DFT results

1. surface reaction CH3CCHC_ads → CH2CCHC_ads + H_ads on NiSi(111), Ni/Si termination: optB88-vdW//rev-vdW-DF2 (remark: the same calculation in rev-vdW-DF2 missed its lab check) activation barrier from the adsorbed reactant 1.42 eV
2. N(CH3)3 transfer from adsorbed Al(N(CH3)3) to the Mo(110) surface leaving a bare Al adatom: RPBE//rev-vdW-DF2 activation barrier from the adsorbed reactant 1.05 eV
3. the reaction SiH3F* → SiH2F* + H* on Si-terminated C49-TiSi2(021) (axes a < c < b): rev-vdW-DF2 (remark: this method missed its lab check) activation barrier from the adsorbed reactant 0.16 eV, energy of the transition state relative to the gas-phase reactant -0.21 eV
4. the reaction SiI3N(CH3)2* → N(CH3)2* + SiI3* on Si-terminated ZrSi2(021) (axes c < a < b): rev-vdW-DF2 (remark: this method missed its lab check; the path may rise further; only an estimate, as no saddle converged) activation barrier from the adsorbed reactant 0.05 eV, energy of the transition state relative to the gas-phase reactant -1.02 eV
5. SiCl2F(a) → SiCl2(a) + F(a) on the Si-terminated (111) face of CoSi2: optB88-vdW//rev-vdW-DF2 (remark: the same calculation in rev-vdW-DF2 missed its lab check) activation barrier from the adsorbed reactant 0.62 eV
6. the reaction CH3NC(CH2)O* → CH3NC(CH)O* + H* on Ru(10-11): optB88-vdW//rev-vdW-DF2 (remark: the same calculation in rev-vdW-DF2 missed its lab check) activation barrier from the adsorbed reactant 0.54 eV
7. the reaction CFO* → CO* + F* on W(110): optB88-vdW//rev-vdW-DF2 (remark: the same calculation in rev-vdW-DF2 missed its lab check) activation barrier from the adsorbed reactant 0.25 eV
8. COOH* dissociation into CO* and OH* on Rh(111): RPBE//rev-vdW-DF2 activation barrier from the adsorbed reactant 0.48 eV
9. Cl transfer from adsorbed SiCl2N(C(CH3)(NCH(CH3)2))(CH(CH3)2) to the Co/Si-terminated CoSi(100) surface (forming SiClN(C(CH3)(NCH(CH3)2))(CH(CH3)2)* and Cl*): RPBE//rev-vdW-DF2 activation barrier from the adsorbed reactant 0.52 eV
10. splitting of surface-bound NH into adsorbed hydrogen and nitrogen atoms on Al-terminated CuAl2(001) in the θ phase: RPBE//rev-vdW-DF2 activation barrier from the adsorbed reactant 1.79 eV
11. MoSi2(10-11) surface reaction CH3C(CH2)CH3* → CH3C(CH)CH3* + H* (hexagonal crystal structure, Si-terminated slab): r²SCAN+rVV10//rev-vdW-DF2 (remark: the same calculation in rev-vdW-DF2 missed its lab check) activation barrier from the adsorbed reactant 0.78 eV, energy of the transition state relative to the gas-phase reactant -0.75 eV
12. reaction hfac* → CHC(CF3)O* + CF3CO* on Ir(111), hfac: hexafluoroacetylacetonate: rev-vdW-DF2 (remark: this method missed its lab check) activation barrier from the adsorbed reactant 0.44 eV